Relaxed structures from a DFT study of these cases:
- a 2-atom Fe cluster on α-cristobalite SiO2(101) with 4.9 F per nm²
- a single Fe adatom on α-cristobalite SiO2(101) with 4.9 F per nm²
- a 3-atom Fe cluster on α-cristobalite SiO2(101) with 4.9 F per nm²
- a 4-atom Fe cluster on α-cristobalite SiO2(101) with 4.9 F per nm²
- a 5-atom Fe cluster on α-cristobalite SiO2(101) with 4.9 F per nm²
- a 6-atom Fe cluster on α-cristobalite SiO2(101) with 4.9 F per nm²

They can include metastable forms and reference structures, such as a clean host or a free molecule. Learned potentials proposed many of the starting structures, and made any amorphous part.

A slab (F8Fe4H8O56Si32, net moment 14 μB), relaxed in r2SCAN+rVV10 with the first 40 atoms held:
108
Lattice="12.8567 0 0 -2.0524 12.6918 0 0 0 26.7" pbc="T T F"
H 7.08 2.814 2
H 3.353 5.987 2
H -0.375 9.16 2
H 8.755 12.333 2
H 1.73 0.184 2.474
H 10.859 3.357 2.474
H 7.132 6.53 2.474
H 3.405 9.703 2.474
O 5.86 1.102 3.332
O 2.133 4.275 3.332
O 11.262 7.448 3.332
O 7.535 10.621 3.332
Si 6.589 2.542 3.355
Si 2.862 5.715 3.355
Si -0.866 8.888 3.355
Si 8.264 12.061 3.355
Si 2.254 0.294 3.843
O 9.267 0.518 3.774
Si 11.383 3.467 3.843
O 5.539 3.691 3.774
Si 7.656 6.64 3.843
O 1.812 6.864 3.774
Si 3.929 9.813 3.843
O 10.941 10.037 3.774
O 0 2.816 3.898
O 9.129 5.989 3.898
O 5.402 9.162 3.898
O 1.675 12.335 3.898
Si 5.232 0.017 4.345
O 2.383 1.84 4.29
Si 1.505 3.19 4.345
O 11.512 5.013 4.29
Si 10.634 6.363 4.345
O 7.785 8.186 4.29
Si 6.907 9.536 4.345
O 4.058 11.359 4.29
O 7.806 2.578 4.414
O 4.078 5.75 4.414
O 0.351 8.923 4.414
O 9.48 12.096 4.414
Si 9.103 1.718 4.847
Si 5.376 4.891 4.846
Si 1.649 8.064 4.846
Si 10.779 11.237 4.848
O 10.408 2.673 4.868
O 6.68 5.846 4.867
O 2.953 9.019 4.867
O -0.775 12.195 4.867
O 5.271 0.666 5.825
O 1.523 3.813 5.838
O 10.664 6.993 5.833
O 6.93 10.169 5.831
O 8.904 1.124 6.333
O 5.17 4.297 6.331
O 1.446 7.474 6.333
O 10.591 10.639 6.334
O 1.903 11.626 7.244
Si 4.696 0.373 7.303
Si 0.971 3.555 7.332
O 9.37 5.277 7.317
Si 10.102 6.719 7.32
O 5.637 8.451 7.314
Si 6.37 9.892 7.318
O 0.215 2.125 7.35
O 3.645 1.524 7.72
O -0.065 4.721 7.742
O 9.044 7.871 7.714
O 5.32 11.047 7.726
Si 9.498 1.277 7.831
Si 5.781 4.447 7.822
Si 2.059 7.633 7.823
Si -1.668 10.794 7.832
O 10.969 0.615 7.917
O 7.253 3.788 7.885
O 3.524 6.962 7.892
O -0.191 10.148 7.919
O 9.652 2.831 8.245
O 5.925 6.001 8.239
O 2.217 9.193 8.221
O -1.528 12.354 8.228
Si 12.479 0.988 8.322
Si 8.759 4.167 8.311
Si 5.034 7.338 8.311
Si 1.329 10.528 8.274
O 5.894 0.397 8.383
O 2.192 3.587 8.387
O 11.314 6.771 8.383
O 7.588 9.939 8.374
O 8.501 0.507 8.832
Si 3.493 2.726 8.79
O 4.799 3.664 8.83
Si -0.234 5.931 8.802
O 1.069 6.872 8.838
Si 8.881 9.073 8.782
O 10.191 10.007 8.821
Si 5.153 12.247 8.795
F 1.459 11.183 9.71
F 12.545 1.529 9.808
F 8.792 4.737 9.775
F 5.074 7.909 9.774
F 3.279 2.132 10.224
F -0.439 5.343 10.241
F 8.652 8.474 10.213
F 4.945 11.655 10.229
Fe 10.795 10.229 11.761
Fe -1.45 12.407 11.836
Fe -0.346 8.737 11.944
Fe 0.279 10.918 11.937

A slab (F8Fe4H8O56Si32, net moment 14 μB), relaxed in r2SCAN+rVV10 with the first 40 atoms held:
108
Lattice="12.8567 0 0 -2.0524 12.6918 0 0 0 26.7" pbc="T T F"
H 7.08 2.814 2
H 3.353 5.987 2
H -0.375 9.16 2
H 8.755 12.333 2
H 1.73 0.184 2.474
H 10.859 3.357 2.474
H 7.132 6.53 2.474
H 3.405 9.703 2.474
O 5.86 1.102 3.332
O 2.133 4.275 3.332
O 11.262 7.448 3.332
O 7.535 10.621 3.332
Si 6.589 2.542 3.355
Si 2.862 5.715 3.355
Si -0.866 8.888 3.355
Si 8.264 12.061 3.355
Si 2.254 0.294 3.843
O 9.267 0.518 3.774
Si 11.383 3.467 3.843
O 5.539 3.691 3.774
Si 7.656 6.64 3.843
O 1.812 6.864 3.774
Si 3.929 9.813 3.843
O 10.941 10.037 3.774
O 0 2.816 3.898
O 9.129 5.989 3.898
O 5.402 9.162 3.898
O 1.675 12.335 3.898
Si 5.232 0.017 4.345
O 2.383 1.84 4.29
Si 1.505 3.19 4.345
O 11.512 5.013 4.29
Si 10.634 6.363 4.345
O 7.785 8.186 4.29
Si 6.907 9.536 4.345
O 4.058 11.359 4.29
O 7.806 2.578 4.414
O 4.078 5.75 4.414
O 0.351 8.923 4.414
O 9.48 12.096 4.414
Si 9.103 1.719 4.846
Si 5.376 4.892 4.846
Si 1.65 8.065 4.847
Si 10.778 11.238 4.846
O 10.408 2.673 4.866
O 6.68 5.846 4.867
O 2.954 9.019 4.866
O -0.774 12.191 4.866
O 5.271 0.663 5.826
O 1.541 3.815 5.833
O 10.658 6.99 5.835
O 6.937 10.158 5.837
O 8.897 1.123 6.33
O 5.169 4.304 6.333
O 1.45 7.477 6.336
O 10.574 10.647 6.333
O 1.915 11.617 7.244
Si 4.699 0.369 7.305
O 0.214 2.115 7.308
Si 0.968 3.545 7.316
O 9.343 5.284 7.314
Si 10.097 6.713 7.323
O 5.642 8.449 7.331
Si 6.382 9.886 7.326
O 3.646 1.515 7.725
O -0.073 4.713 7.697
O 9.057 7.877 7.734
O 5.333 11.042 7.73
Si 9.499 1.279 7.824
Si 5.769 4.444 7.829
Si 2.047 7.625 7.833
Si -1.676 10.808 7.825
O 10.967 0.616 7.9
O 7.24 3.786 7.897
O 3.521 6.973 7.91
O -0.203 10.153 7.886
O 9.644 2.833 8.236
O 2.192 9.184 8.238
O -1.534 12.362 8.235
Si 12.476 1.002 8.309
Si 8.748 4.166 8.31
O 5.913 5.996 8.259
Si 5.031 7.337 8.322
Si 1.312 10.526 8.264
O 5.898 0.388 8.384
O 2.175 3.569 8.386
O 11.305 6.742 8.39
O 7.592 9.927 8.394
O 8.506 0.509 8.831
Si 3.48 2.717 8.794
O 4.781 3.662 8.829
Si -0.246 5.892 8.791
O 1.06 6.834 8.827
Si 8.901 9.081 8.799
O 10.199 10.028 8.834
Si 5.16 12.246 8.795
F 1.4 11.197 9.696
F 12.518 1.574 9.771
F 8.787 4.736 9.775
F 5.082 7.919 9.789
F 3.277 2.119 10.227
F -0.44 5.233 10.199
F 8.703 8.498 10.241
F 4.963 11.649 10.23
Fe 1.118 7.61 11.729
Fe -0.731 8.944 11.774
Fe 3.094 8.712 11.916
Fe 1.241 10.046 11.931

A slab (F8Fe4H8O56Si32, net moment 14 μB), relaxed in r2SCAN+rVV10 with the first 40 atoms held:
108
Lattice="12.8567 0 0 -2.0524 12.6918 0 0 0 26.7" pbc="T T F"
H 7.08 2.814 2
H 3.353 5.987 2
H -0.375 9.16 2
H 8.755 12.333 2
H 1.73 0.184 2.474
H 10.859 3.357 2.474
H 7.132 6.53 2.474
H 3.405 9.703 2.474
O 5.86 1.102 3.332
O 2.133 4.275 3.332
O 11.262 7.448 3.332
O 7.535 10.621 3.332
Si 6.589 2.542 3.355
Si 2.862 5.715 3.355
Si -0.866 8.888 3.355
Si 8.264 12.061 3.355
Si 2.254 0.294 3.843
O 9.267 0.518 3.774
Si 11.383 3.467 3.843
O 5.539 3.691 3.774
Si 7.656 6.64 3.843
O 1.812 6.864 3.774
Si 3.929 9.813 3.843
O 10.941 10.037 3.774
O 0 2.816 3.898
O 9.129 5.989 3.898
O 5.402 9.162 3.898
O 1.675 12.335 3.898
Si 5.232 0.017 4.345
O 2.383 1.84 4.29
Si 1.505 3.19 4.345
O 11.512 5.013 4.29
Si 10.634 6.363 4.345
O 7.785 8.186 4.29
Si 6.907 9.536 4.345
O 4.058 11.359 4.29
O 7.806 2.578 4.414
O 4.078 5.75 4.414
O 0.351 8.923 4.414
O 9.48 12.096 4.414
Si 9.104 1.718 4.844
Si 5.377 4.891 4.848
Si 1.649 8.065 4.846
Si 10.778 11.238 4.845
O 10.407 2.674 4.865
O 6.68 5.847 4.864
O 2.952 9.02 4.864
O -0.775 12.193 4.865
O 5.265 0.643 5.834
O 1.53 3.818 5.834
O 10.671 7 5.83
O 6.931 10.163 5.835
O 8.9 1.122 6.327
O 5.19 4.299 6.336
O 1.446 7.475 6.332
O 10.575 10.647 6.33
Si 4.7 0.367 7.318
O 0.213 2.106 7.302
Si 0.956 3.541 7.314
O 9.352 5.286 7.28
Si 10.099 6.722 7.311
O 5.608 8.467 7.313
Si 6.364 9.895 7.322
O 1.9 11.627 7.312
O 3.649 1.529 7.707
O -0.084 4.702 7.723
O 9.053 7.878 7.718
O 5.329 11.062 7.731
Si 9.502 1.273 7.821
Si 5.776 4.465 7.837
Si 2.041 7.626 7.829
Si -1.682 10.799 7.824
O 10.97 0.611 7.9
O 7.25 3.811 7.925
O 3.509 6.965 7.911
O -0.213 10.139 7.901
O 9.658 2.835 8.215
O 5.914 6.021 8.232
O 2.184 9.18 8.246
O -1.536 12.353 8.24
Si 12.478 0.994 8.306
Si 8.773 4.168 8.279
Si 5.018 7.352 8.316
Si 1.296 10.517 8.312
O 5.902 0.411 8.392
O 2.162 3.569 8.386
O 11.297 6.743 8.389
O 7.574 9.918 8.388
O 8.513 0.512 8.83
Si 3.478 2.73 8.766
O 4.767 3.682 8.819
Si -0.248 5.902 8.793
O 1.046 6.853 8.829
Si 8.885 9.076 8.79
O 10.182 10.026 8.827
Si 5.16 12.261 8.803
F 8.913 4.779 9.744
F 12.528 1.575 9.765
F 5.068 7.932 9.774
F 1.337 11.097 9.771
F 3.255 2.094 10.199
F -0.454 5.304 10.225
F 8.692 8.472 10.221
F 4.959 11.664 10.235
Fe 7.577 4.169 11.625
Fe 5.396 4.583 11.9
Fe 6.458 2.36 12.235
Fe 4.197 2.725 12.424

A slab (F8Fe4H8O56Si32, net moment 12 μB), relaxed in r2SCAN+rVV10 with the first 40 atoms held:
108
Lattice="12.8567 0 0 -2.0524 12.6918 0 0 0 26.7" pbc="T T F"
H 7.08 2.814 2
H 3.353 5.987 2
H -0.375 9.16 2
H 8.755 12.333 2
H 1.73 0.184 2.474
H 10.859 3.357 2.474
H 7.132 6.53 2.474
H 3.405 9.703 2.474
O 5.86 1.102 3.332
O 2.133 4.275 3.332
O 11.262 7.448 3.332
O 7.535 10.621 3.332
Si 6.589 2.542 3.355
Si 2.862 5.715 3.355
Si -0.866 8.888 3.355
Si 8.264 12.061 3.355
Si 2.254 0.294 3.843
O 9.267 0.518 3.774
Si 11.383 3.467 3.843
O 5.539 3.691 3.774
Si 7.656 6.64 3.843
O 1.812 6.864 3.774
Si 3.929 9.813 3.843
O 10.941 10.037 3.774
O 0 2.816 3.898
O 9.129 5.989 3.898
O 5.402 9.162 3.898
O 1.675 12.335 3.898
Si 5.232 0.017 4.345
O 2.383 1.84 4.29
Si 1.505 3.19 4.345
O 11.512 5.013 4.29
Si 10.634 6.363 4.345
O 7.785 8.186 4.29
Si 6.907 9.536 4.345
O 4.058 11.359 4.29
O 7.806 2.578 4.414
O 4.078 5.75 4.414
O 0.351 8.923 4.414
O 9.48 12.096 4.414
Si 9.104 1.719 4.849
Si 5.374 4.892 4.842
Si 1.645 8.066 4.833
Si 10.78 11.239 4.843
O 10.409 2.676 4.866
O 6.685 5.835 4.865
O 2.945 9.022 4.865
O -0.775 12.198 4.864
O 5.301 0.66 5.827
O 1.565 3.842 5.824
O 10.659 7.004 5.833
O 6.939 10.123 5.848
O 8.929 1.143 6.348
O 5.187 4.25 6.319
O 1.399 7.463 6.312
O 10.609 10.649 6.331
Si 4.802 0.459 7.343
Si 1.054 3.625 7.332
O 0.277 2.219 7.388
Si 10.216 6.829 7.375
Si 6.432 9.933 7.381
O 1.946 11.757 7.416
O 9.503 5.389 7.513
O 5.595 8.59 7.541
O 3.68 6.984 7.576
O 3.819 1.687 7.721
Si 5.889 4.554 7.739
O 0.058 4.823 7.748
Si 2.251 7.669 7.669
O 5.46 11.192 7.711
Si 9.581 1.331 7.819
O 7.338 3.838 7.815
O 9.199 7.982 7.83
Si -1.591 10.86 7.794
O 11.051 0.664 7.87
O -0.125 10.184 7.85
O 6.049 6.09 8.088
O 2.31 9.234 8.07
O -1.415 12.432 8.141
O 9.744 2.892 8.201
Si 12.555 1.033 8.307
Si 8.821 4.202 8.347
O 11.535 6.945 8.325
Si 1.385 10.529 8.285
O 6.02 0.519 8.395
O 2.291 3.682 8.373
O 7.711 10.06 8.375
Si 5.069 7.377 8.55
Si 3.601 2.857 8.793
Si -0.067 6.055 8.771
Si 5.272 12.347 8.803
O 8.613 0.616 8.891
O 4.898 3.864 8.895
O 1.33 6.917 8.853
Si 8.989 9.214 8.859
O 10.297 10.166 8.863
F 12.587 1.511 9.806
F 6.531 7.916 9.799
F 1.43 10.929 9.808
F 8.735 4.617 9.863
F 3.425 2.266 10.235
F -0.27 5.534 10.239
F 5.034 11.734 10.23
F 8.906 8.721 10.343
Fe 4.627 5.32 10.448
Fe 2.856 6.735 10.355
Fe 4.933 7.548 10.856
Fe 3.779 6.094 12.403

A slab (F8Fe4H8O56Si32, net moment 12 μB), relaxed in r2SCAN+rVV10 with the first 40 atoms held:
108
Lattice="12.8567 0 0 -2.0524 12.6918 0 0 0 26.7" pbc="T T F"
H 7.08 2.814 2
H 3.353 5.987 2
H -0.375 9.16 2
H 8.755 12.333 2
H 1.73 0.184 2.474
H 10.859 3.357 2.474
H 7.132 6.53 2.474
H 3.405 9.703 2.474
O 5.86 1.102 3.332
O 2.133 4.275 3.332
O 11.262 7.448 3.332
O 7.535 10.621 3.332
Si 6.589 2.542 3.355
Si 2.862 5.715 3.355
Si -0.866 8.888 3.355
Si 8.264 12.061 3.355
Si 2.254 0.294 3.843
O 9.267 0.518 3.774
Si 11.383 3.467 3.843
O 5.539 3.691 3.774
Si 7.656 6.64 3.843
O 1.812 6.864 3.774
Si 3.929 9.813 3.843
O 10.941 10.037 3.774
O 0 2.816 3.898
O 9.129 5.989 3.898
O 5.402 9.162 3.898
O 1.675 12.335 3.898
Si 5.232 0.017 4.345
O 2.383 1.84 4.29
Si 1.505 3.19 4.345
O 11.512 5.013 4.29
Si 10.634 6.363 4.345
O 7.785 8.186 4.29
Si 6.907 9.536 4.345
O 4.058 11.359 4.29
O 7.806 2.578 4.414
O 4.078 5.75 4.414
O 0.351 8.923 4.414
O 9.48 12.096 4.414
Si 9.104 1.723 4.836
Si 5.376 4.894 4.845
Si 1.644 8.067 4.837
O 10.408 2.674 4.866
O 6.679 5.85 4.865
O 2.959 9.007 4.863
Si 10.784 11.229 4.852
O -0.782 12.201 4.861
O 1.558 3.846 5.822
O 10.677 7.006 5.826
O 6.918 10.165 5.841
O 5.265 0.607 5.852
O 8.888 1.148 6.328
O 5.191 4.316 6.34
O 1.39 7.45 6.303
O 10.643 10.568 6.317
O 0.234 2.167 7.282
Si 1.003 3.58 7.311
O 9.351 5.362 7.337
Si 10.138 6.772 7.323
Si 6.409 9.922 7.349
Si 4.73 0.359 7.361
O 5.641 8.505 7.398
O 2.032 11.6 7.489
O 3.713 1.562 7.724
O -0.036 4.741 7.727
O 3.522 6.913 7.742
O 9.114 7.947 7.73
O 10.998 0.671 7.837
Si 9.553 1.357 7.784
Si 5.79 4.48 7.831
Si 2.059 7.631 7.755
Si -1.578 10.795 7.799
O 5.392 11.098 7.805
O 7.267 3.833 7.913
O -0.116 10.166 7.972
O -1.533 12.381 8.061
Si 12.518 1.01 8.238
O 9.697 2.911 8.183
O 2.271 9.152 8.21
Si 8.776 4.222 8.309
O 5.925 6.039 8.256
Si 4.977 7.334 8.273
O 5.986 0.507 8.402
O 2.207 3.589 8.385
O 11.356 6.793 8.38
O 7.639 9.981 8.387
Si 1.32 10.655 8.659
O 8.593 0.609 8.841
Si 3.519 2.748 8.792
O 4.807 3.714 8.846
Si -0.196 5.942 8.79
O 1.122 6.863 8.835
Si 8.96 9.149 8.793
O 10.253 10.092 8.841
Si 5.246 12.372 8.766
F 0.589 12.144 9.515
F 12.575 1.516 9.728
F 8.83 4.743 9.792
F 4.827 7.869 9.762
F 3.329 2.184 10.245
F -0.412 5.36 10.23
F 8.736 8.56 10.232
Fe 2.5 9.394 10.305
F 5.153 11.866 10.303
Fe 1.47 11.178 11.055
Fe 3.73 10.963 11.493
Fe 2.38 9.691 12.709

A slab (F8Fe4H8O56Si32, net moment 14 μB), relaxed in r2SCAN+rVV10 with the first 40 atoms held:
108
Lattice="12.8567 0 0 -2.0524 12.6918 0 0 0 26.7" pbc="T T F"
H 7.08 2.814 2
H 3.353 5.987 2
H -0.375 9.16 2
H 8.755 12.333 2
H 1.73 0.184 2.474
H 10.859 3.357 2.474
H 7.132 6.53 2.474
H 3.405 9.703 2.474
O 5.86 1.102 3.332
O 2.133 4.275 3.332
O 11.262 7.448 3.332
O 7.535 10.621 3.332
Si 6.589 2.542 3.355
Si 2.862 5.715 3.355
Si -0.866 8.888 3.355
Si 8.264 12.061 3.355
Si 2.254 0.294 3.843
O 9.267 0.518 3.774
Si 11.383 3.467 3.843
O 5.539 3.691 3.774
Si 7.656 6.64 3.843
O 1.812 6.864 3.774
Si 3.929 9.813 3.843
O 10.941 10.037 3.774
O 0 2.816 3.898
O 9.129 5.989 3.898
O 5.402 9.162 3.898
O 1.675 12.335 3.898
Si 5.232 0.017 4.345
O 2.383 1.84 4.29
Si 1.505 3.19 4.345
O 11.512 5.013 4.29
Si 10.634 6.363 4.345
O 7.785 8.186 4.29
Si 6.907 9.536 4.345
O 4.058 11.359 4.29
O 7.806 2.578 4.414
O 4.078 5.75 4.414
O 0.351 8.923 4.414
O 9.48 12.096 4.414
Si 9.103 1.718 4.846
Si 5.378 4.892 4.848
Si 1.649 8.065 4.846
Si 10.778 11.237 4.845
O 10.408 2.673 4.867
O 6.68 5.848 4.865
O 2.953 9.02 4.866
O -0.774 12.192 4.866
O 5.264 0.644 5.834
O 1.528 3.82 5.834
O 10.67 7.004 5.828
O 6.928 10.165 5.835
O 8.898 1.126 6.331
O 5.192 4.298 6.336
O 1.442 7.473 6.332
O 10.571 10.644 6.33
Si 4.695 0.368 7.317
O 0.206 2.109 7.3
Si 0.949 3.544 7.313
O 9.348 5.286 7.268
Si 10.094 6.724 7.307
O 5.605 8.47 7.317
Si 6.361 9.899 7.323
O 1.897 11.627 7.31
O 3.642 1.529 7.706
O -0.091 4.706 7.72
O 9.047 7.88 7.714
O 5.327 11.068 7.729
Si 9.498 1.28 7.826
Si 5.775 4.466 7.839
Si 2.038 7.626 7.829
Si -1.685 10.798 7.823
O 10.964 0.612 7.907
O 7.25 3.813 7.936
O 3.506 6.964 7.909
O -0.215 10.138 7.9
O 9.657 2.841 8.221
O 5.912 6.024 8.234
O 2.184 9.18 8.244
O -1.538 12.354 8.235
Si 12.475 0.995 8.306
Si 8.773 4.177 8.282
Si 5.014 7.354 8.319
Si 1.294 10.516 8.311
O 5.894 0.413 8.394
O 2.155 3.572 8.387
O 11.29 6.747 8.388
O 7.574 9.925 8.388
O 8.505 0.522 8.835
Si 3.472 2.734 8.762
O 4.762 3.683 8.816
Si -0.254 5.905 8.792
O 1.042 6.854 8.83
Si 8.882 9.077 8.789
O 10.181 10.025 8.829
Si 5.155 12.265 8.804
F 8.918 4.805 9.737
F 12.535 1.575 9.766
F 5.058 7.933 9.778
F 1.336 11.098 9.77
F 3.245 2.098 10.195
F -0.459 5.304 10.224
F 8.685 8.47 10.22
F 4.952 11.663 10.235
Fe 7.531 4.229 11.657
Fe 5.338 4.594 11.951
Fe 6.432 2.372 12.169
Fe 4.164 2.693 12.37

A slab (F8Fe4H8O56Si32, net moment 14 μB), relaxed in r2SCAN+rVV10 with the first 40 atoms held:
108
Lattice="12.8567 0 0 -2.0524 12.6918 0 0 0 26.7" pbc="T T F"
H 7.08 2.814 2
H 3.353 5.987 2
H -0.375 9.16 2
H 8.755 12.333 2
H 1.73 0.184 2.474
H 10.859 3.357 2.474
H 7.132 6.53 2.474
H 3.405 9.703 2.474
O 5.86 1.102 3.332
O 2.133 4.275 3.332
O 11.262 7.448 3.332
O 7.535 10.621 3.332
Si 6.589 2.542 3.355
Si 2.862 5.715 3.355
Si -0.866 8.888 3.355
Si 8.264 12.061 3.355
Si 2.254 0.294 3.843
O 9.267 0.518 3.774
Si 11.383 3.467 3.843
O 5.539 3.691 3.774
Si 7.656 6.64 3.843
O 1.812 6.864 3.774
Si 3.929 9.813 3.843
O 10.941 10.037 3.774
O 0 2.816 3.898
O 9.129 5.989 3.898
O 5.402 9.162 3.898
O 1.675 12.335 3.898
Si 5.232 0.017 4.345
O 2.383 1.84 4.29
Si 1.505 3.19 4.345
O 11.512 5.013 4.29
Si 10.634 6.363 4.345
O 7.785 8.186 4.29
Si 6.907 9.536 4.345
O 4.058 11.359 4.29
O 7.806 2.578 4.414
O 4.078 5.75 4.414
O 0.351 8.923 4.414
O 9.48 12.096 4.414
Si 9.103 1.719 4.845
Si 5.376 4.892 4.846
Si 1.649 8.064 4.847
Si 10.778 11.238 4.846
O 10.408 2.673 4.866
O 6.68 5.846 4.866
O 2.954 9.019 4.865
O -0.774 12.191 4.865
O 5.27 0.661 5.827
O 1.544 3.812 5.833
O 10.656 6.988 5.836
O 6.937 10.159 5.836
O 8.897 1.125 6.33
O 5.168 4.307 6.334
O 1.449 7.477 6.336
O 10.572 10.649 6.333
O 1.898 11.611 7.231
Si 4.688 0.359 7.301
O 0.197 2.111 7.295
Si 0.959 3.537 7.311
O 9.33 5.279 7.302
Si 10.087 6.707 7.319
O 5.637 8.44 7.313
Si 6.375 9.879 7.321
O 3.637 1.508 7.72
O -0.077 4.713 7.686
O 9.051 7.873 7.732
O 5.323 11.033 7.725
Si 9.487 1.279 7.827
Si 5.758 4.445 7.834
Si 2.041 7.631 7.834
Si -1.686 10.81 7.828
O 10.955 0.616 7.912
O 7.228 3.786 7.908
O 3.513 6.979 7.918
O -0.213 10.156 7.901
O 9.631 2.833 8.241
O 2.18 9.19 8.238
O -1.548 12.364 8.24
Si 12.466 1.005 8.309
Si 8.739 4.168 8.31
O 5.901 5.996 8.268
Si 5.026 7.341 8.319
Si 1.302 10.533 8.271
O 5.881 0.371 8.387
O 2.158 3.553 8.391
O 11.291 6.728 8.392
O 7.579 9.917 8.394
O 8.488 0.506 8.825
Si 3.469 2.708 8.792
O 4.765 3.659 8.824
Si -0.254 5.885 8.785
O 1.05 6.835 8.826
Si 8.892 9.076 8.797
O 10.186 10.028 8.832
Si 5.149 12.235 8.791
F 1.402 11.216 9.695
F 12.52 1.591 9.765
F 8.791 4.751 9.768
F 5.094 7.945 9.778
F 3.274 2.108 10.224
F -0.438 5.216 10.19
F 8.697 8.489 10.238
F 4.959 11.634 10.226
Fe 1.161 7.593 11.551
Fe -0.713 8.88 11.742
Fe 3.121 8.701 11.836
Fe 1.242 10.002 11.971

A slab (F8Fe4H8O56Si32, net moment 12 μB), relaxed in r2SCAN+rVV10 with the first 40 atoms held:
108
Lattice="12.8567 0 0 -2.0524 12.6918 0 0 0 26.7" pbc="T T F"
H 7.08 2.814 2
H 3.353 5.987 2
H -0.375 9.16 2
H 8.755 12.333 2
H 1.73 0.184 2.474
H 10.859 3.357 2.474
H 7.132 6.53 2.474
H 3.405 9.703 2.474
O 5.86 1.102 3.332
O 2.133 4.275 3.332
O 11.262 7.448 3.332
O 7.535 10.621 3.332
Si 6.589 2.542 3.355
Si 2.862 5.715 3.355
Si -0.866 8.888 3.355
Si 8.264 12.061 3.355
Si 2.254 0.294 3.843
O 9.267 0.518 3.774
Si 11.383 3.467 3.843
O 5.539 3.691 3.774
Si 7.656 6.64 3.843
O 1.812 6.864 3.774
Si 3.929 9.813 3.843
O 10.941 10.037 3.774
O 0 2.816 3.898
O 9.129 5.989 3.898
O 5.402 9.162 3.898
O 1.675 12.335 3.898
Si 5.232 0.017 4.345
O 2.383 1.84 4.29
Si 1.505 3.19 4.345
O 11.512 5.013 4.29
Si 10.634 6.363 4.345
O 7.785 8.186 4.29
Si 6.907 9.536 4.345
O 4.058 11.359 4.29
O 7.806 2.578 4.414
O 4.078 5.75 4.414
O 0.351 8.923 4.414
O 9.48 12.096 4.414
Si 9.104 1.718 4.847
Si 5.375 4.895 4.839
Si 1.646 8.062 4.848
Si 10.779 11.238 4.843
O 10.409 2.67 4.865
O 6.679 5.845 4.866
O 2.951 9.018 4.862
O -0.775 12.195 4.864
O 5.279 0.66 5.827
O 10.649 6.979 5.834
O 6.927 10.161 5.837
O 1.589 3.79 5.851
O 8.908 1.116 6.331
O 5.138 4.312 6.323
O 1.428 7.468 6.325
O 10.58 10.656 6.332
Si 4.688 0.382 7.294
O 0.133 2.227 7.336
Si 0.932 3.635 7.312
O 5.589 8.482 7.331
Si 6.352 9.905 7.321
O 1.85 11.67 7.271
O 9.327 5.374 7.426
Si 10.136 6.777 7.355
O 3.643 1.56 7.676
O 0.046 4.899 7.665
O 9.097 7.979 7.692
O 5.306 11.076 7.705
Si 9.465 1.308 7.838
O 7.234 3.829 7.837
Si 5.773 4.486 7.798
Si 2.004 7.656 7.821
Si -1.691 10.862 7.824
O 3.476 6.973 7.903
O -0.231 10.19 7.946
O 10.943 0.664 7.974
O 9.578 2.856 8.24
O 5.887 6.033 8.236
O 2.213 9.233 8.155
O -1.534 12.437 8.172
Si 12.46 1.061 8.309
Si 4.981 7.359 8.311
Si 1.299 10.543 8.282
O 5.863 0.408 8.398
Si 8.725 4.213 8.354
O 11.35 6.865 8.393
O 7.548 9.952 8.401
O 2.119 3.535 8.484
O 8.47 0.528 8.836
Si 3.516 2.728 8.759
O 4.776 3.705 8.811
Si 8.893 9.145 8.781
O 10.147 10.155 8.849
Si 5.133 12.26 8.786
O 1.009 7.005 8.893
Si -0.411 5.787 9.016
F 11.174 4.609 9.48
F 1.409 11.108 9.749
F 12.597 1.594 9.793
F 8.562 4.683 9.847
F 5.014 7.914 9.784
F 3.3 2.141 10.209
F 8.714 8.53 10.213
F 4.93 11.653 10.217
Fe 1.422 4.1 10.452
Fe 1.083 6.324 10.801
Fe -0.539 4.882 11.288
Fe 1.471 4.836 12.609
